First-principles data

Within r²SCAN+rVV10, the band of the bend of SiH bonded to three Ru (the lower in wavenumber of 2 such; one mode per cell) at the reacting site after the step SiH3(NiPr2) → SiH3* + NiPr2* on Ru(0001) (clean) (cell area 1.0 nm²) (remark: such values missed their lab check in r2SCAN+rVV10; the product may have lower forms) is found to have a harmonic wavenumber of 565 cm-1.
the reaction SiH3N(CH3)2* → N(CH3)2* + SiH3* on Si-terminated NbSi2(10-12) precovered with 5.2 I per nm² (1.53 nm² cell) was studied in rev-vdW-DF2 (remark: this method missed its lab check on clean surfaces' barriers; the layer rearranges into a higher form than its reference, and a lower one may exist; it binds differently on the clean surface; further bonds break past the saddle), where its E_TS(covered) − E_TS(clean), both relative to the gas phase equals 2.07 eV.
An O atom (bonded to 3 Ga; 3.35 Å from the defect) at interstitial H (charge -1; as a hydroxyl; nearest metals Ga at 2.6 Å, Ga at 2.7 Å, Ga at 2.8 Å, Ga at 2.9 Å and Ga at 3.0 Å) in amorphous In-Ga oxide (In:Ga = 1:5) was studied in LAK on r²SCAN geometries (remark: such values missed their lab check; a learned potential made the glass; metals trap two of the electrons, and in HSE06 such forms are almost never as stable as charge +1; includes a lasting rearrangement of the glass), where its ¹⁷O quadrupole coupling constant (C_Q) equals 3.33 MHz.
Within PBE0-D3(BJ)/SMD//B3LYP-D4, the aqueous cleavage of the Si-Si bond of SiH-Si at a corner of a ten-atom cage cut from silicon and capped with H, as on a (111) face (a cluster model of silicon) by HF2⁻ with NH4⁺ (3 further explicit waters, etchant at 1 mol/L, its parts already together, associative path) (remark: this method missed its lab check; rough, as its top isn't a saddle) is found to have a Δ‡G at 25 °C (greatest increase from the reactants or any preceding local minimum) of 125.2 kJ mol⁻¹ and a log10 of the Eyring rate constant per bond (s⁻¹) at 25 °C and 1 M preassociated etchant of -9.1.
CpCo(CO)₂ adsorbed on clean Cu(100) (not dissociated, surface concentration 0.99E14 cm-2) was studied in rev-vdW-DF2 (remark: partly dissociated, with a bond stretched by over 18%), where its shortest Co-Cu bond length between adsorbate and surface equals 2.39 Å.
The Ga–Cr complex (Ga_{Si}–Cr_{i}) in elemental silicon-I (charge +1, spin 2, about Cs symmetry, nucleus: Si with 3 Si at 2.34 to 2.39 Å, 1 Ga at 2.45 Å and 1 Cr at 2.76 Å, 2.76 Å from the atom with the most spin) was studied in DD-PBE0 on HSE06 geometries, where its spin density integrated over the atom's Voronoi cell equals 0.068 electrons.
Sc single atom + V_S(top) + V_S(bottom), nearest pair, in free-standing 1T-HfS2 monolayer was studied in r²SCAN+rVV10 (remark: not checked against measurements), where its permeation barrier across the sheet, referenced to the landing site equals 1.81 eV.
Within HSE06 on r²SCAN+rVV10 geometries, monoclinic P21/c HfO2 co-doped with Ba (3.12%) and Ta (6.25%) on the cation sublattice (zero external stress, random alloy modelled by one Hf29Ta2BaO64 SQS) (remark: not checked against measurements) is found to have a highest occupied electronic level measured from that of the polar Pca2_1 structure, with energies lined up at the anions of 0.04 eV and a ΔE_CBM vs polar Pca21 phase (anion alignment) of 0.03 eV.
Ti at the Σ11 (332)[1-10] STGB in fcc Al (substitutional solute on the Al site, 0.89 atoms nm⁻²) was studied in PBEsol + Landauer transport (remark: the same calculation in r2SCAN missed its lab check on pure metals' clean boundaries; may not be converged), where its solute-induced increase in specific grain boundary resistance equals 0.087 fΩ m², its specific resistance equals 0.398 fΩ m², its average reflection probability R equals 36.8 % and its areal Landauer conductance equals 0.9255 ×10¹⁵ S/m².
Within DFT (PBEsol), interstitial Ru in cubic Y2O3 [Ia-3] (in the lowest form on its migration path) (remark: the supercell may bias an open shell's anisotropy; not checked against measurements) is found to have a minimum principal component of the elastic dipole tensor, charge state +2, Fermi level at the valence band maximum (positive for expansion) of 3.5 eV, an intermediate principal value of the force dipole tensor (elastic dipole, positive for dilation of the crystal) in the +2 charge state, E_F at the valence band top of 3.5 eV and an elastic dipole tensor, max. principal value (q = +2, E_F at VBM, > 0 for expansion) of 11.3 eV.
The P–vacancy complex (PSi–VSi) in alpha-quartz silicon(IV) oxide (charge-state-specific ground-state geometry) was studied in r2SCAN meta-GGA (remark: depends on the cell's size; not checked against measurements), where its relaxation volume for q = +1, E_F at the VBM equals -9.9 Å³ and its trace of the relaxation volume tensor for q = +1, E_F at the CBM equals 5.0 Å³.
model 2 of an O vacancy with added 2 F near the a-HfO2/a-SiO2 interface (at a depth of 0.3 Å in amorphous HfO2 from interface 1) was studied in HISS (remark: one site in one model; a lower structure may be missing; not checked against measurements), where its energy required to remove 2 F as free atoms, with E_F at the VBM of amorphous HfO2 equals 3.15 eV and its energy required to remove 2 F as free atoms, with E_F at the mid-gap of amorphous HfO2 equals 9.51 eV.
Within LAK on r²SCAN geometries, an O atom (bonded to 1 In, 1 Ga and 1 Zn at 1.81 to 2.13 Å) in amorphous indium gallium zinc oxide with an atomic ratio of In:Ga:Zn = 1:2:1 (sample 6, generated by quenching, no defect introduced) (remark: such values missed their lab check; a learned potential made the glass) is found to have a ¹⁷O quadrupole coupling constant (C_Q) of 3.53 MHz.
antipolar orthorhombic Pbca ZrO2 with a calcium cation fraction of 6.25% and a compensating oxygen-vacancy concentration of 3.12% of O sites (epitaxially strained to the (111) plane of the polar phase at -2% biaxial strain, in its own lowest-energy orientation, single Zr30Ca2O62 SQS) was studied in r²SCAN+rVV10, where its average Bader charge of Ca equals 1.59 e, its average Bader charge of Zr equals 2.68 e and its average Bader charge of O equals -1.35 e.
The etch step (*Ge)(*GeH)2Ge(OH) + HF(g) → (*GeH)2GeF(OH) + *GeH (HF breaking the Ge-Ge back bond) on Ge(110), with one H on each top Ge atom (1.36 nm² cell) was studied in transition-state theory on rev-vdW-DF2//r²SCAN+rVV10 (remark: r2SCAN+rVV10 missed its lab check on barriers), where its log10(r/s⁻¹) for barrier crossing per vacant site from the gas at 1 Torr and 25 °C equals -17.0, its log10(r/s⁻¹) for barrier crossing per vacant site from the gas at 1 Torr and 250 °C equals -8.3, its log10(r/s⁻¹) for barrier crossing per vacant site from the gas at 1 Torr and 600 °C equals -3.6, its log₁₀[k(25 °C)/s⁻¹] for reaction from the adsorbed complex equals -15.7, its log₁₀[k(250 °C)/s⁻¹] for reaction from the adsorbed complex equals -3.6 and its log₁₀[k(600 °C)/s⁻¹] for reaction from the adsorbed complex equals 2.9.
Within HISS, V_O near the a-La2O3/a-SiO2 interface (6.1 Å into the amorphous La2O3 from interface 1, total charge +2, reaction: H in the O vacancy + H on a nearby anion → the vacancy + H2) (remark: one path at one site in one model; the end is hardly a minimum; not checked against measurements) is found to have a barrier height for the reverse reaction of 0.02 eV and an energy difference between final and initial states, E_f − E_i of 1.33 eV.
the reaction Rh(C2H4)2(acac)* → Rh(C2H4)(acac)* + C2H4* on Rh(211) precovered with 5.6 CH3 per nm² (1.78 nm² cell, acac: acetylacetonate) was studied in harmonic transition-state theory on r²SCAN+rVV10//rev-vdW-DF2 (remark: the same calculation in rev-vdW-DF2 missed its lab check on clean surfaces' barriers; DFT didn't follow the whole path; the slab's lower magnetic state isn't used; may be too fast, as any rise to the separated fragments isn't counted), where its log10(k_1/s⁻¹), forward step, T = 200 °C equals 9.4, its log10(k_1/s⁻¹), forward step, T = 300 °C equals 10.0, its log10(k_1/s⁻¹), forward step, T = 400 °C equals 10.5 and its log10(reaction probability per collision from the gas) at 300 °C, site blocking by the layer ignored equals 0.0.
the gas-phase protolysis MnCp2 + HCOOH → Mn(HCOO)Cp + CpH was studied in ωB97X-D3(BJ), where its length of the hydrogen–oxygen bond that reacts in the second reactant equals 0.97 Å and its second-reactant Mayer bond order for the H–O bond that undergoes reaction equals 0.95.
Pca2₁ Hf0.5Zr0.5O2 with Y on 6.25% and P on 6.25% of the cation sites (zero stress, single Hf14Zr14Y2P2O64 SQS, lowest-energy unconstrained switching path found, 32 f.u. reversed) was studied in HSE06 on r²SCAN+rVV10 geometries (remark: not checked against measurements; may be too low), where its polarization switching barrier equals 110.9 meV per formula unit.
Within r2SCAN meta-GGA, the F–O complex (F_{i}–O_{i}) in zinc blende SiGe (an ordered alloy, charge +1, Cs symmetry, atom: the defect's F, with 1 Si and 1 Ge as neighbours) is found to have a maximum eigenvalue of the atom's 3×3 on-site Hessian block (all other atoms frozen) of 23.2 eV/Å², an on-site force constant along the intermediate principal axis (all other atoms fixed) of 4.46 eV/Å² and a smallest eigenvalue of the on-site force-constant matrix with all other atoms held fixed of 1.75 eV/Å².
Within G0W0@ωB97X-D3(BJ)//ωB97X-D3(BJ), gaseous TaI5 (name: tantalum pentaiodide) (remark: not checked against measurements) is found to have an E_B of occupied level 1 (numbered from the HOMO, degenerate levels grouped) of 8.9 eV, an E_B of occupied level 2 (numbered from the HOMO, degenerate levels grouped) of 9.4 eV, an E_B of occupied level 3 (numbered from the HOMO, degenerate levels grouped) of 9.9 eV, an E_B of occupied level 4 (numbered from the HOMO, degenerate levels grouped) of 11.0 eV, an E_B of occupied level 5 (numbered from the HOMO, degenerate levels grouped) of 11.2 eV and an E_B of occupied level 6 (numbered from the HOMO, degenerate levels grouped) of 11.7 eV.
Within r²SCAN+rVV10, the etch step CH3Cl(g) → CH3 (on 1 P) + Cl (on 1 In) (CH3Cl breaking its C-Cl bond) on InP(110) at zero adsorbate coverage (1.47 nm² surface cell) is found to have a r(Cl-C) at the TS, bond broken of 2.18 Å and a lower bound on the barrier's imaginary frequency along the reaction coordinate at the transition state of 427 cm-1.
B on Al's site next to Zr on Al's site in wurtzite AlN [P63mc] (charge -1, spin 1, about Cs symmetry, nucleus: Zr with 5 N at 2.13 to 2.60 Å, part of the defect and with the most spin) was studied in DD-PBE0 on HSE06 geometries (remark: sensitive to the k-mesh), where its spin density integrated over the atom's Voronoi cell equals 0.968 electrons.
The Fe–Be complex (Fe_{Ga}–Be_{i}) in wurtzite gallium mononitride (charge +1, spin 2, about Cs symmetry, nucleus: N with 1 Be at 1.65 Å, 3 Ga at 1.98 to 2.03 Å and 1 Fe at 2.19 Å, 2.19 Å from the atom with the most spin, mean of 2 alike) was studied in DD-PBE0 on HSE06 geometries, where its ¹⁴N Fermi contact hyperfine constant equals 4.16 MHz, its nitrogen-14 anisotropic hyperfine parameter (A∥ − a)/2 equals 0.78 MHz and its spin density integrated over the atom's Voronoi cell equals 0.055 electrons.
Within HSE06+rVV10 on r²SCAN+rVV10 geometries, Sc single atom + V_S(top) + V_S(bottom), nearest pair, in free-standing 1T-TiS2 monolayer (remark: not checked against measurements; the empty opening is metastable; assumes that the spin changes freely; at its deepest site the atom has taken the place of one Ti, which it pushed off) is found to have a penetration barrier through the sheet from the most stable site of 1.21 eV.
Within r2SCAN meta-GGA, Ge (Fd-3m) with Cd on 1.56% of the Ge sites (6.8×10²⁰ cm⁻³) (periodic array of neutral dopants, at the undoped r2SCAN lattice, no spin-orbit coupling, conduction band edge taken at L) (remark: the same calculation in HSE06 missed its lab check) is found to have a band-filling shift of the absorption edge for as many holes in the rigid bands of the dopant-free host of 0.923 eV, a plasma effective mass of holes (undoped host, rigid bands, same carrier density) of 0.316 m_e and an unscreened plasma frequency ħω_p (rigid-band model of the undoped host, same hole density) of 2.44 eV.
Within r2SCAN meta-GGA, an O atom (bonded to 1 In, 1 Ga and 2 Zn; 2.94 Å from the defect) at interstitial H (charge -1; as H on metal; nearest metals In at 1.9 Å, In at 2.2 Å, Ga at 2.8 Å, Zn at 2.9 Å and In at 2.9 Å) in amorphous indium gallium zinc oxide with an atomic ratio of In:Ga:Zn = 3:1:1 (remark: not checked against measurements; a learned potential made the glass; usually not the lowest form at this charge; without the cell's charged background, about 0.2 eV higher per unit of positive charge; with the core hole its sign may differ) is found to have an initial-state contribution to the O 1s binding energy shift from the average over O atoms in the defect-free film of 0.73 eV and an initial-state chemical shift of the O 1s XPS binding energy from the same atom's defect-free value of 0.01 eV.
Within DD-PBE0 on r²SCAN geometries, an interstitial Sn solute atom in hydrogenated amorphous silicon carbonitride SiCN:H (21% H) (Fermi level at the middle of the band gap) (remark: not checked against measurements; the glass is a bond-switching model; no lower charge was tried; the guest binds to a flaw of the glass in some cells) is found to have a q of the most stable charge state of 0.00 e.
Within HSE06 on r²SCAN geometries, the recoil ejection of HfBr from the surface of initially bare monoclinic HfO2(-111), then modified (added HBr: 0.8 per nm²) (kick along the outward normal to the group HfBr as a whole with ligands that it shared with its neighbours, which has 6 Hf-O and 2 Br-Hf bonds to the surface and whose Hf lies 2.03 Å below the highest atom, 1.31 nm² cell at 0 K) (remark: not checked against measurements) is found to have an energy cost of removing a neutral HfBr group with both fragment and surface held rigid of 23.85 eV.
Within LAK on r²SCAN geometries, an H atom (of a hydroxyl; nearest O at 0.985 and 2.55 Å; its O has Zn at 1.99 Å (which has 4 O), Zn at 2.02 Å (5 O), Zn at 2.08 Å (4 O)) at interstitial H (charge -1; as a hydroxyl; nearest metals In at 2.2 Å, Zn at 2.3 Å, Zn at 2.3 Å, Zn at 2.5 Å and Zn at 2.8 Å) in amorphous indium-zinc oxide (1:1 In:Zn) (remark: such values missed their lab check, which had only other elements; a learned potential made the glass; it may ionize in a larger cell; metals trap two of the electrons, and in HSE06 such forms are almost never as stable as charge +1) is found to have a ²H QCC (C_Q) of 0.244 MHz and an asymmetry η_Q of the quadrupole coupling tensor of 0.02.
one F atom on free-standing graphene with a trivacancy was studied in r²SCAN+rVV10 (remark: r2SCAN+rVV10 missed the one such barrier measured), where its energy of the penetration transition state with respect to the isolated atom equals -4.85 eV, its energy of the penetration transition state referenced to ½ F2 equals -4.01 eV and its ΔE_TS (permeation, pristine-sheet adatom reference) equals -3.34 eV.
The solute element Cu at the (111)-oriented free surface of cubic iridium (Ir) [Fm-3m, No. 225] (unreconstructed vicinal (332), close-packed B-type steps (triangular microfacet), terrace width 12.5 Å, one Cu per 8.1 Å of step length, Cu adatom at an hcp terrace site) was studied in DFT (PBEsol), where its vertical distance above the unrelaxed terrace plane equals 1.84 Å and its closest Cu-Ir contact equals 2.49 Å.